At the r²SCAN+rVV10 level, C₁₆H₁₃BrN₂O₄S (No. 2) shows a C 2p electron count per atom (filled states) of 2.6, a normalized first moment of the occupied C 2p projected density of states about the VBM of -5.55 eV, a H 1s electron count per atom (filled states) of 0.6, a normalized first moment of the occupied H 1s projected density of states about the VBM of -6.02 eV, an O 2p electron count per atom (filled states) of 4.5 and a normalized first moment of the occupied O 2p projected density of states about the VBM of -4.57 eV.

At the r2SCAN level, BaPd₂GeSb (No. 129) shows a Ge 4p electron count per atom (filled states) of 2.9, a centre of gravity of the occupied Ge 4p states with respect to the Fermi energy of -2.58 eV, a Sb 5s electron count per atom (filled states) of 1.7, a centre of gravity of the occupied Sb 5s states with respect to the Fermi energy of -9.58 eV, a Sb 5p electron count per atom (filled states) of 3.8 and a centre of gravity of the occupied Sb 5p states with respect to the Fermi energy of -2.99 eV.

According to r2SCAN, Sc2CuIn (P4/mmm) has an In 5p electron count per atom (filled states) of 2.6 and a centre of gravity of the occupied In 5p states with respect to the Fermi energy of -2.57 eV.

At the r2SCAN level, AuSn4 (I41/a) shows an Au 5d electron count per atom (filled states) of 9.6, a centre of gravity of the occupied Au 5d states with respect to the Fermi energy of -5.29 eV, a Sn 5s electron count per atom (filled states) of 1.7, a centre of gravity of the occupied Sn 5s states with respect to the Fermi energy of -6.82 eV, a Sn 5p electron count per atom (filled states) of 2.4 and a centre of gravity of the occupied Sn 5p states with respect to the Fermi energy of -3.50 eV.

According to r2SCAN, HfZrTiNi₂Pd₂As₄ (No. 6) has an As 4p electron count per atom (filled states) of 3.8 and a centre of gravity of the occupied As 4p states with respect to the Fermi energy of -4.30 eV.

At the r2SCAN level, YCrC₂ (No. 194) shows an Y 4d electron count per atom (filled states) of 2.0, a centre of gravity of the occupied Y 4d states with respect to the Fermi energy of -3.53 eV, a Cr 3d electron count per atom (filled states) of 4.9, a centre of gravity of the occupied Cr 3d states with respect to the Fermi energy of -2.57 eV, a C 2p electron count per atom (filled states) of 3.3 and a centre of gravity of the occupied C 2p states with respect to the Fermi energy of -4.85 eV.

According to r2SCAN, Nb2TeO8 (C2/m) has a Nb 4d electron count per atom (filled states) of 2.6, a normalized first moment of the occupied Nb 4d projected density of states about the VBM of -3.26 eV, a Te 5s electron count per atom (filled states) of 0.6, a normalized first moment of the occupied Te 5s projected density of states about the VBM of -9.41 eV, a Te 5p electron count per atom (filled states) of 1.1 and a normalized first moment of the occupied Te 5p projected density of states about the VBM of -5.70 eV.

According to r2SCAN, Y₄Ru₃Zn (No. 123) has an Y 4d electron count per atom (filled states) of 2.1, a centre of gravity of the occupied Y 4d states with respect to the Fermi energy of -1.96 eV, a Ru 4d electron count per atom (filled states) of 7.5, a centre of gravity of the occupied Ru 4d states with respect to the Fermi energy of -1.66 eV, a Zn 3d electron count per atom (filled states) of 9.9 and a centre of gravity of the occupied Zn 3d states with respect to the Fermi energy of -7.51 eV.